Q: What does r²SCAN give for orthorhombic Mo₂CoIr₅ in Amm2?
A: The elastic tensor component C11 is 618 GPa, the elastic tensor component C12 is 182 GPa, the elastic tensor component C13 is 212 GPa, the elastic tensor component C22 is 626 GPa, the elastic tensor component C23 is 192 GPa and the elastic tensor component C33 is 580 GPa.

Task: estimate the r²SCAN+rVV10 result for monoclinic La₄SbAsTe₂ in P2/m.
Answer: main component V_zz of the EFG tensor at Sb 1.52 ×10²¹ V/m², quadrupole asymmetry parameter for antimony 0.01, Sb quadrupolar coupling constant C_Q (absolute value) 19.9 MHz, highest zero-field quadrupole resonance frequency of the Sb nuclei 5.98 MHz, main component V_zz of the EFG tensor at As 0.96 ×10²¹ V/m² and quadrupole asymmetry parameter for arsenic 0.30

Q: What does r²SCAN+U give for trigonal Ba₂Fe₂AlF₁₁ in P3₂?
A: The elastic tensor component C15 is 3.9 GPa.

Task: estimate the r²SCAN+rVV10 result for monoclinic Ag₃Pb₂PaSe₆ in C2/m.
Answer: NN Ag–Se separation 2.73 angstrom, NN Pa–Se separation 2.77 angstrom and NN Pb–Se separation 3.01 angstrom

Task: estimate the r²SCAN+rVV10 result for rocksalt YBi.
Answer: average QTAIM charge of Y 1.71 e and average QTAIM charge of Bi -1.71 e

Task: estimate the r²SCAN result for tetragonal Sc₂Au₃ in I4/mmm.
Answer: interband contribution to ε_2 at 0.5 eV 27, interband contribution to ε_2 at 0.75 eV 49, interband contribution to ε_2 at 1 eV 20, interband contribution to ε_2 at 1.25 eV 10, interband contribution to ε_2 at 1.5 eV 11 and interband contribution to ε_2 at 2 eV 15

Q: What does r²SCAN+U give for tetragonal Mg₃₀CoAlO₃₂ in P4/mmm?
A: The electron effective mass is 0.38 m_e.

Task: estimate the r²SCAN+rVV10 result for C5H11GdO8 in P21/m.
Answer: μ_Gd 6.88 Bohr magnetons